Relaxed structures from a DFT study of NbAl3 (I4/mmm); D022 structure, under a constant hydrostatic pressure of 8 GPa, in tension along [100]

They can include metastable forms, forms that only their symmetry keeps from distorting, and reference structures, such as a clean host or a free molecule. Many lattices were held, and may come from another functional.

The crystal (NbAl3), relaxed in r2SCAN with its tensile strain held at 1% and its other strains free, under a hydrostatic pressure of 8 GPa:
{"group": "Immm", "cell": {"a": 3.753, "b": 3.805, "c": 8.405}, "sites": [["Al", "2c", 0, 0, 0.5], ["Al", "4j", 0, 0.5, 0.2501], ["Nb", "2a", 0, 0, 0]]}

The crystal (NbAl3), relaxed in r2SCAN with its tensile strain held at 2.5% and its other strains free, under a hydrostatic pressure of 8 GPa:
{"group": "Immm", "cell": {"a": 3.732, "b": 3.861, "c": 8.391}, "sites": [["Al", "2c", 0, 0, 0.5], ["Al", "4j", 0, 0.5, 0.2504], ["Nb", "2a", 0, 0, 0]]}

The crystal (NbAl3), relaxed in r2SCAN with its tensile strain held at 5% and its other strains free, under a hydrostatic pressure of 8 GPa:
{"group": "Immm", "cell": {"a": 3.7, "b": 3.955, "c": 8.374}, "sites": [["Al", "2c", 0, 0, 0.5], ["Al", "4j", 0, 0.5, 0.2508], ["Nb", "2a", 0, 0, 0]]}

The crystal (NbAl3), relaxed in r2SCAN with its tensile strain held at 7.5% and its other strains free, under a hydrostatic pressure of 8 GPa:
{"group": "Immm", "cell": {"a": 3.669, "b": 4.049, "c": 8.364}, "sites": [["Al", "2c", 0, 0, 0.5], ["Al", "4j", 0, 0.5, 0.2514], ["Nb", "2a", 0, 0, 0]]}

The crystal (NbAl3), relaxed in r2SCAN with its tensile strain held at 10% and its other strains free, under a hydrostatic pressure of 8 GPa:
{"group": "Immm", "cell": {"a": 3.637, "b": 4.144, "c": 8.36}, "sites": [["Al", "2c", 0, 0, 0.5], ["Al", "4j", 0, 0.5, 0.2519], ["Nb", "2a", 0, 0, 0]]}

The crystal (NbAl3), relaxed in r2SCAN with its tensile strain held at 12.5% and its other strains free, under a hydrostatic pressure of 8 GPa:
{"group": "Immm", "cell": {"a": 3.601, "b": 4.238, "c": 8.366}, "sites": [["Al", "2c", 0, 0, 0.5], ["Al", "4j", 0, 0.5, 0.2524], ["Nb", "2a", 0, 0, 0]]}

The crystal (NbAl3), relaxed in r2SCAN with its tensile strain held at 17.5% and its other strains free, under a hydrostatic pressure of 8 GPa:
{"group": "Immm", "cell": {"a": 3.101, "b": 4.426, "c": 8.891}, "sites": [["Al", "2c", 0, 0, 0.5], ["Al", "4j", 0, 0.5, 0.248], ["Nb", "2a", 0, 0, 0]]}

The crystal (NbAl3), relaxed in r2SCAN with its tensile strain held at 16.25% and its other strains free, under a hydrostatic pressure of 8 GPa:
{"group": "Immm", "cell": {"a": 3.493, "b": 4.379, "c": 8.441}, "sites": [["Al", "2c", 0, 0, 0.5], ["Al", "4j", 0, 0.5, 0.2524], ["Nb", "2a", 0, 0, 0]]}

The crystal (NbAl3), relaxed in r2SCAN with its tensile strain held at 15% and its other strains free, under a hydrostatic pressure of 8 GPa:
{"group": "Immm", "cell": {"a": 3.539, "b": 4.332, "c": 8.405}, "sites": [["Al", "2c", 0, 0, 0.5], ["Al", "4j", 0, 0.5, 0.2526], ["Nb", "2a", 0, 0, 0]]}

The crystal (NbAl3), relaxed in PBEsol with its tensile strain held at 1% and its other strains free, under a hydrostatic pressure of 8 GPa:
{"group": "Immm", "cell": {"a": 3.745, "b": 3.797, "c": 8.398}, "sites": [["Al", "2c", 0, 0, 0.5], ["Al", "4j", 0, 0.5, 0.2502], ["Nb", "2a", 0, 0, 0]]}

The crystal (NbAl3), relaxed in PBEsol with its tensile strain held at 2.5% and its other strains free, under a hydrostatic pressure of 8 GPa:
{"group": "Immm", "cell": {"a": 3.723, "b": 3.853, "c": 8.386}, "sites": [["Al", "2c", 0, 0, 0.5], ["Al", "4j", 0, 0.5, 0.2504], ["Nb", "2a", 0, 0, 0]]}

The crystal (NbAl3), relaxed in PBEsol with its tensile strain held at 5% and its other strains free, under a hydrostatic pressure of 8 GPa:
{"group": "Immm", "cell": {"a": 3.688, "b": 3.947, "c": 8.372}, "sites": [["Al", "2c", 0, 0, 0.5], ["Al", "4j", 0, 0.5, 0.2509], ["Nb", "2a", 0, 0, 0]]}

The crystal (NbAl3), relaxed in PBEsol with its tensile strain held at 7.5% and its other strains free, under a hydrostatic pressure of 8 GPa:
{"group": "Immm", "cell": {"a": 3.657, "b": 4.041, "c": 8.363}, "sites": [["Al", "2c", 0, 0, 0.5], ["Al", "4j", 0, 0.5, 0.2514], ["Nb", "2a", 0, 0, 0]]}

The crystal (NbAl3), relaxed in PBEsol with its tensile strain held at 10% and its other strains free, under a hydrostatic pressure of 8 GPa:
{"group": "Immm", "cell": {"a": 3.623, "b": 4.135, "c": 8.359}, "sites": [["Al", "2c", 0, 0, 0.5], ["Al", "4j", 0, 0.5, 0.252], ["Nb", "2a", 0, 0, 0]]}

The crystal (NbAl3), relaxed in PBEsol with its tensile strain held at 12.5% and its other strains free, under a hydrostatic pressure of 8 GPa:
{"group": "Immm", "cell": {"a": 3.576, "b": 4.229, "c": 8.375}, "sites": [["Al", "2c", 0, 0, 0.5], ["Al", "4j", 0, 0.5, 0.2524], ["Nb", "2a", 0, 0, 0]]}

The crystal (NbAl3), relaxed in PBEsol with its tensile strain held at 15% and its other strains free, under a hydrostatic pressure of 8 GPa:
{"group": "Immm", "cell": {"a": 3.503, "b": 4.323, "c": 8.423}, "sites": [["Al", "2c", 0, 0, 0.5], ["Al", "4j", 0, 0.5, 0.2522], ["Nb", "2a", 0, 0, 0]]}

The crystal (NbAl3), relaxed in PBEsol with its tensile strain held at 13.75% and its other strains free, under a hydrostatic pressure of 8 GPa:
{"group": "Immm", "cell": {"a": 3.54, "b": 4.276, "c": 8.399}, "sites": [["Al", "2c", 0, 0, 0.5], ["Al", "4j", 0, 0.5, 0.2523], ["Nb", "2a", 0, 0, 0]]}

The crystal (NbAl3), relaxed in PBEsol with its tensile strain held at 17.5% and its other strains free, under a hydrostatic pressure of 8 GPa:
{"group": "Immm", "cell": {"a": 3.113, "b": 4.417, "c": 8.861}, "sites": [["Al", "2c", 0, 0, 0.5], ["Al", "4j", 0, 0.5, 0.2489], ["Nb", "2a", 0, 0, 0]]}

The crystal (NbAl3), relaxed in PBEsol with its tensile strain held at 16.25% and its other strains free, under a hydrostatic pressure of 8 GPa:
{"group": "Immm", "cell": {"a": 3.428, "b": 4.37, "c": 8.488}, "sites": [["Al", "2c", 0, 0, 0.5], ["Al", "4j", 0, 0.5, 0.2515], ["Nb", "2a", 0, 0, 0]]}

The crystal (NbAl3), relaxed in PBEsol with its tensile strain held at 15.62% and its other strains free, under a hydrostatic pressure of 8 GPa:
{"group": "Immm", "cell": {"a": 3.468, "b": 4.346, "c": 8.451}, "sites": [["Al", "2c", 0, 0, 0.5], ["Al", "4j", 0, 0.5, 0.2518], ["Nb", "2a", 0, 0, 0]]}

The crystal (NbAl3), relaxed in PBEsol with its tensile strain held at 14.39% and its other strains free, under a hydrostatic pressure of 8 GPa:
{"group": "Immm", "cell": {"a": 3.521, "b": 4.3, "c": 8.411}, "sites": [["Al", "2c", 0, 0, 0.5], ["Al", "4j", 0, 0.5, 0.2522], ["Nb", "2a", 0, 0, 0]]}

The crystal (NbAl3), relaxed in RPBE with its tensile strain held at 1% and its other strains free, under a hydrostatic pressure of 8 GPa:
{"group": "Immm", "cell": {"a": 3.788, "b": 3.84, "c": 8.491}, "sites": [["Al", "2c", 0, 0, 0.5], ["Al", "4j", 0, 0.5, 0.2501], ["Nb", "2a", 0, 0, 0]]}

The crystal (NbAl3), relaxed in RPBE with its tensile strain held at 2.5% and its other strains free, under a hydrostatic pressure of 8 GPa:
{"group": "Immm", "cell": {"a": 3.766, "b": 3.898, "c": 8.479}, "sites": [["Al", "2c", 0, 0, 0.5], ["Al", "4j", 0, 0.5, 0.2504], ["Nb", "2a", 0, 0, 0]]}

The crystal (NbAl3), relaxed in RPBE with its tensile strain held at 5% and its other strains free, under a hydrostatic pressure of 8 GPa:
{"group": "Immm", "cell": {"a": 3.733, "b": 3.993, "c": 8.459}, "sites": [["Al", "2c", 0, 0, 0.5], ["Al", "4j", 0, 0.5, 0.2508], ["Nb", "2a", 0, 0, 0]]}

The crystal (NbAl3), relaxed in RPBE with its tensile strain held at 7.5% and its other strains free, under a hydrostatic pressure of 8 GPa:
{"group": "Immm", "cell": {"a": 3.701, "b": 4.088, "c": 8.455}, "sites": [["Al", "2c", 0, 0, 0.5], ["Al", "4j", 0, 0.5, 0.2513], ["Nb", "2a", 0, 0, 0]]}

The crystal (NbAl3), relaxed in RPBE with its tensile strain held at 10% and its other strains free, under a hydrostatic pressure of 8 GPa:
{"group": "Immm", "cell": {"a": 3.666, "b": 4.183, "c": 8.45}, "sites": [["Al", "2c", 0, 0, 0.5], ["Al", "4j", 0, 0.5, 0.2519], ["Nb", "2a", 0, 0, 0]]}

The crystal (NbAl3), relaxed in RPBE with its tensile strain held at 12.5% and its other strains free, under a hydrostatic pressure of 8 GPa:
{"group": "Immm", "cell": {"a": 3.621, "b": 4.278, "c": 8.466}, "sites": [["Al", "2c", 0, 0, 0.5], ["Al", "4j", 0, 0.5, 0.2522], ["Nb", "2a", 0, 0, 0]]}

The crystal (NbAl3), relaxed in RPBE with its tensile strain held at 13.75% and its other strains free, under a hydrostatic pressure of 8 GPa:
{"group": "Immm", "cell": {"a": 3.586, "b": 4.325, "c": 8.488}, "sites": [["Al", "2c", 0, 0, 0.5], ["Al", "4j", 0, 0.5, 0.2522], ["Nb", "2a", 0, 0, 0]]}

The crystal (NbAl3), relaxed in RPBE with its tensile strain held at 17.5% and its other strains free, under a hydrostatic pressure of 8 GPa:
{"group": "Immm", "cell": {"a": 3.147, "b": 4.468, "c": 8.963}, "sites": [["Al", "2c", 0, 0, 0.5], ["Al", "4j", 0, 0.5, 0.2487], ["Nb", "2a", 0, 0, 0]]}

The crystal (NbAl3), relaxed in RPBE with its tensile strain held at 16.25% and its other strains free, under a hydrostatic pressure of 8 GPa:
{"group": "Immm", "cell": {"a": 3.477, "b": 4.42, "c": 8.575}, "sites": [["Al", "2c", 0, 0, 0.5], ["Al", "4j", 0, 0.5, 0.2515], ["Nb", "2a", 0, 0, 0]]}

The crystal (NbAl3), relaxed in RPBE with its tensile strain held at 15.62% and its other strains free, under a hydrostatic pressure of 8 GPa:
{"group": "Immm", "cell": {"a": 3.518, "b": 4.396, "c": 8.537}, "sites": [["Al", "2c", 0, 0, 0.5], ["Al", "4j", 0, 0.5, 0.2518], ["Nb", "2a", 0, 0, 0]]}

The crystal (NbAl3), relaxed in RPBE with its tensile strain held at 15% and its other strains free, under a hydrostatic pressure of 8 GPa:
{"group": "Immm", "cell": {"a": 3.545, "b": 4.373, "c": 8.516}, "sites": [["Al", "2c", 0, 0, 0.5], ["Al", "4j", 0, 0.5, 0.252], ["Nb", "2a", 0, 0, 0]]}

The crystal (NbAl3), relaxed in RPBE with its tensile strain held at 14.46% and its other strains free, under a hydrostatic pressure of 8 GPa:
{"group": "Immm", "cell": {"a": 3.567, "b": 4.352, "c": 8.502}, "sites": [["Al", "2c", 0, 0, 0.5], ["Al", "4j", 0, 0.5, 0.2522], ["Nb", "2a", 0, 0, 0]]}
